formula	space group	case	experiment	method	remark	result
AlIn3PAs3	Amm2	-	-	SevenNet-l3i5 (machine-learned potential)	-	mean atomic volume 27.3 Å³/atom
InGaO₃	Cm, No. 8	-1% [010] uniaxial strain	-	DFT (PBEsol)	-	orientationally averaged effective hole mass (harmonic average) 1.839 m₀; strain energy Es 0.830 meV/atom; uniaxial stress σ (positive in tension) -2.206 GPa
ordered Nb₀.₅Ta₀.₅Al₃	P4/mmm, No. 123	under 16 GPa	-	SevenNet-0 (machine-learned potential)	-	mean atomic volume 14.6 Å³/atom
ScLuAl₂O₆	P3̄m1, No. 164	-	-	DFT (PBE)	-	orientationally averaged effective hole mass (harmonic average) 1.161 m₀; VRH shear modulus G 95.84 GPa; Young's modulus (Voigt–Reuss–Hill average) 245.6 GPa; second-order elastic constant C11 288.0 GPa; second-order elastic constant C12 124.5 GPa
Na₆SbBi	P6̄m2, No. 187	-	-	PET-MAD-S 1.6 (machine-learned potential)	-	second-order elastic constant C44 6.12 GPa; VRH Poisson's ratio 0.272; isotropic aggregate VP 3.236 km/s; isotropic aggregate VS 1.811 km/s; Debye temperature ΘD from the average sound velocity 193.4 K
ZnAl2P2I2	Fmm2	C2 order with 100% unlike pairs	-	PET-MAD-S 1.6 (machine-learned potential)	-	E_rel (reference: C2 ordering, 50% unlike pairs) -18.56 meV/atom
SrBaHf₂O₆	P4/mmm, No. 123	-	-	DFT (PBE)	doubtful: it includes the strain energy of another functional's geometry	formation energy per atom -3.42 eV atom⁻¹
SnSi₂O₆	C2, No. 5	(001) in-plane biaxial strain of -2.4%	-	DFT (PBEsol)	doubtful	orientationally averaged effective hole mass (harmonic average) 3.219 m₀
VTi₂ZrN₄	P2/m, No. 10	-	-	DFT (PBEsol)	-	unit-cell parameter a 5.210 Å; b-axis lattice constant 3.029 Å; lattice parameter c 5.264 Å; D_calc 6.234 g cm⁻³; mean distance to the closest neighbouring atom 2.110 Å; β angle of the conventional unit cell 109.6 degrees
NaBaZrBiO6	F-43m	-	-	optB88-vdW	-	formation energy per atom -2.42 eV atom⁻¹
FeCr2Te4	Fd-3m	-	-	rev-vdW-DF2	-	magnetic moment per atom 0.34 μB per atom
TaMo₃S₅Se₃	P3m1, No. 156	(0001) in-plane biaxial strain of +2%	-	HSE06 hybrid DFT	-	magnetic moment per atom 0.00 μB per atom
8H-SiC	-	-1.5% [0001] uniaxial strain	unstrained SiC (3C, F-43m): smallest direct gap 6.0 eV (298 K)	GFN1-xTB (tight binding)	-	calculated direct gap Eg,dir 2.849 eV
Sr₂RuPbO₆	P4/mmm, No. 123	-	-	MACE-MPA-0 (machine-learned potential)	-	VRH shear modulus G 59.89 GPa; Young's modulus (Voigt–Reuss–Hill average) 154.2 GPa; second-order elastic constant C11 227.9 GPa; second-order elastic constant C12 70.38 GPa; second-order elastic constant C13 69.68 GPa; second-order elastic constant C33 210.3 GPa
HfTiVN₃	I4mm, No. 107	(001) in-plane biaxial strain of +2.4%	-	r2SCAN meta-GGA	-	unit-cell parameter a 3.121 Å; lattice parameter c 12.91 Å; D_calc 8.431 g cm⁻³; mean distance to the closest neighbouring atom 2.063 Å; minimum first-shell coordination distance d_min of V 2.031 Å; distance from vanadium to the furthest atom in its first coordination sphere 2.263 Å
Sn3SiGe4	P3m1	-1.5% biaxial strain in the (11-20) plane	-	GFN1-xTB (tight binding)	-	softest optical mode frequency at q = 0 (negative if unstable) 16.06 cm-1